formula  space group  method  remark  net spin moment [μ_B/atom]
NaPrO2  No. 141  r2SCAN meta-GGA  4f moments left out  0.00
Ca2AgO2Cl2  No. 139  r²SCAN+rVV10  -  0.00
Ag8Zn3Sc4VF28  No. 2  r2SCAN meta-GGA  the magnetic order is undecided  0.06
Ti4VSi3  No. 162  r2SCAN meta-GGA  the magnetic order is undecided  0.03
Co2AlO4  Imma  r2SCAN meta-GGA  -  0.00
Hf3TiO8  No. 121  r2SCAN meta-GGA  -  0.00
NbS  Fm-3m  r2SCAN meta-GGA  -  0.00
La4Ir2Br  No. 166  r²SCAN+rVV10  -  0.00
La16RePd15Sb32  No. 121  r²SCAN+rVV10  -  0.00
Sr2TaO3N  No. 71  r2SCAN meta-GGA  -  0.00
SmY15O24  No. 5  r2SCAN meta-GGA  4f moments left out  0.00
Y6In2O  Fm-3m  r²SCAN+rVV10  the magnetic order is undecided  0.00
Ru2VGa  No. 225  DFT (PBEsol)  -  0.00
PbCu2MgSe4  No. 82  r2SCAN meta-GGA  -  0.00
Pt3CuAs8  No. 148  r²SCAN+rVV10  -  0.00
MgCl2·H2O  No. 62  r²SCAN+rVV10  -  0.00